DFT results

a RuMoSr₂O₆(100) slab (I4/m) (8.4 Å film) was studied in PBE, where its EA equals 3.90 eV.
a β-tin nitride(0001) slab (P6₃/m) (6.9 Å film) was studied in PBEsol, where its mean nearest-neighbour distance equals 2.063 Å, its slab thickness d between the centres of the outermost atoms equals 7.349 Å and its minimum nearest-neighbour distance equals 2.046 Å.
The V(I)× defect (site 3 of 6) in Cu₂AuI₃ (P3m1) (36-atom cell, from the pure elements) was studied in SevenNet-l3i5 (machine-learned potential), where its energy of formation equals 1.36 eV.
Within PBEsol, a hexagonal vanadium disilicide(0001) slab (8.4 Å film) is found to have a magnetization M of 0.21 μB/atom.
Within PBEsol, a Co₆NbGe₆(101̄1) slab (P6/mmm) (11.2 Å film) is found to have an electron work function of 4.89 eV.
A neutral Mg vacancy in antifluorite Mg2Ge (Fm-3m) (24-atom cell, Ge-rich) was studied in LDA (remark: doubtful: it includes the strain energy of another functional's geometry), where its energy of formation equals 1.30 eV.
Within PBE, the F(O) defect (site 2 of 4) in MgAl₂O₄ (magnesium aluminate) (R3m) (1 in 16) is found to have an a of 5.800 Å, a c-axis lattice parameter of 14.40 Å, an average distance from the dopant site to its 4 nearest neighbors of 2.099 Å and a volume change per atom of 3.262 %.
The V(O)× defect (site 5 of 8) in Zn₃CdO₄ (Cm) (32-atom cell, from the pure elements) was studied in r2SCAN (remark: doubtful: it includes the strain energy of another functional's geometry), where its energy of formation equals 4.37 eV.
A neutral Nb vacancy in TaNbC2 (R-3m) (28-atom cell) was studied in PBEsol, where its density of states N(E) averaged over approximately E_F ± 0.4 eV equals 0.277 states/eV per atom.
a SiHfO₄(100) slab (P4/nbm) (7.5 Å film) was studied in revPBE, where its ionization energy equals 7.29 eV.
The (11-20) surface of SrIn2P2 (P63/mmc) (8.3 Å film) was studied in rev-vdW-DF2, where its ionization energy equals 3.84 eV.
The Sb(W) defect in TaWTe₄ (P6̄m2) (1 in 4) was studied in MACE-MPA-0 (machine-learned potential) (remark: doubtful: it includes the strain energy of another functional's geometry), where its energy of substitution equals 1.86 eV.
The Zn(Al) defect in AlN (aluminum nitride) (5.56% Zn) was studied in PBEsol, where its a equals 3.132 Å, its c-axis lattice parameter equals 4.999 Å, its average distance from the dopant site to its 4 nearest neighbors equals 2.001 Å and its volume change per atom equals 0.771 %.
wurtzite magnesium telluride was studied in r2SCAN, where its a equals 4.573 Å and its c-axis lattice parameter equals 7.448 Å. In experiments on it, a = 4.52, c = 7.33 Å (wurtzite).
Within PBE, the Mn(Mo) defect (site 2 of 2) in Mo₃TiN₄ (P6̄m2) (1 in 12) is found to have a density of states N(E) averaged over approximately E_F ± 0.4 eV of 0.448 states/eV per atom, an electron spin polarization in an energy window around E_F of -3.03 %, a total spin moment m_s of the cell of 2.208 μ_B and a maximum local spin moment of 2.390 μ_B.
A sheet of GeMoO₃ was studied in PBE (remark: doubtful), where its density of states N(E) averaged over approximately E_F ± 0.4 eV equals 0.456 states/eV per atom.